Compound & Space group & System & Theory & Remark & Result \\
\hline
free-standing rutile (P42/mnm) SnO$_2$(110) slab with 4 cation layers & - & -2% in-plane biaxial strain, unpassivated & one-shot HSE06 on r2SCAN+rVV10 orbitals and geometries & not checked against measurements; a one-shot gap may be too wide; the k-mesh can miss a band edge & average bulk-based EA of the two surfaces 6.22 eV \\
clean copper (111) surface & - & reaction MoCl5 → MoCl4* + Cl* at a full inhibitor layer of butanethiol (bound by BuSH → C4H9S* + ½ H2; 6.1 per nm²), less one molecule per cell,, A = 1.48 nm² per cell & optB88-vdW//r2SCAN+rVV10 & not checked against measurements; includes a rearrangement of the surface; the inhibitors move aside, over an unknown barrier & E(adsorbed products) − E(separated reactants) -1.70 eV \\
rhombohedral GaInZnO$_4$ & R3m & Sn$_{\mathrm{In}}$ center & r2SCAN & - & Sn–O nearest-neighbour bond length for charge +1 2.10 Å; displacement of Sn from the lattice site in charge state +1 0.01 Å \\
hexagonal TaSi$_2$ & P6$_2$22 & Ta-rich by 0.2 at.% & r2SCAN + transition-state theory with r2SCAN vibrations & this method missed its lab check on diffusion in compounds; a lower path may exist & local Arrhenius slope −k$_B$ ∂ln D/∂(1/T) at 300 °C for net-transport, non-tracer D of Si along c 1.74 eV; log₁₀ of the c-axis Si diffusivity for net mass transport (not the tracer diffusivity) in cm²/s at 100 °C -26.8; log₁₀ of the c-axis Si diffusivity for net mass transport (not the tracer diffusivity) in cm²/s at 300 °C -18.8; log₁₀ of the c-axis Si diffusivity for net mass transport (not the tracer diffusivity) in cm²/s at 400 °C -16.5; Arrhenius pre-exponential term for net Si transport diffusivity along [001], not tracer diffusivity 0.0003 cm²/s; activation volume for net-transport (non-tracer) diffusion of Si along the c axis 0.38 atomic volumes \\
first transition state in the aqueous cleavage of the Si-Si bond of SiH2-SiH2 in the ring SiH2(SiH2)3 (a cluster model of amorphous silicon) by F⁻ & - & 3 further explicit waters, etchant at 1 mol/L, associative path; at this point: Si-F forms & ωB97M-V/SMD//B3LYP-D4 & - & bond order (Wiberg) of the Si–Si linkage to the departing fragment 0.98; partial charge on the central Si from IAO population analysis 0.38 e; IAO-derived partial atomic charge on the Si being displaced 0.19 e; Si-F Wiberg bond order (forming bond) 0.14 \\
Si(110) surface with its remaining dangling bonds terminated by H & - & reaction SbH3(g) → SbH2* + H* (dissociative adsorption) at two bonded surface atoms (bare Si and bare Si), A = 1.25 nm² per surface cell & HSE06-D3(BJ)//r2SCAN+rVV10 with a CCSD(T) cluster correction & not checked against measurements & ΔE$_{ads}$ before reaction (negative if bound) -0.53 eV; reaction energy relative to the separated reactants -2.88 eV \\
polar o-Hf$_{0.5}$Zr$_{0.5}$O$_2$ with 6.25% of the cations replaced by Sn & - & no applied stress, one SQS realization with cell contents Hf$_{15}$Zr$_{15}$Sn$_2$O$_{64}$ & PBEsol & not checked against measurements & bulk modulus (Voigt–Reuss–Hill average) 201 GPa; VRH shear modulus 105 GPa \\
AlN(10-10), with one OH on each top Al and one H on each top N, after adsorbing 8.6 HCl per nm² & - & surface area of 0.93 nm² per cell & r2SCAN+rVV10 & a rebuilt layer, which a real surface needn't reach; the starting surface has a lower form & surface-modification-induced change in vacuum level relative to the electrostatic potential at the slab center 1.54 eV \\